First-principles data

a-InGaZnO$_4$ (cooling rate 3 K/ps), O atom (bonded to 2 Ga and 2 Zn; 3.75 Å from the defect) at interstitial H (charge +1; as a hydroxyl; nearest metals In at 2.5 Å, In at 2.7 Å, In at 2.7 Å, Zn at 2.7 Å and Ga at 2.7 Å) | HSE06 on r2SCAN geometries (remark: such values missed their lab check; a learned potential made the glass) | C_Q (e²qQ/h) of ¹⁷O: -3.21 MHz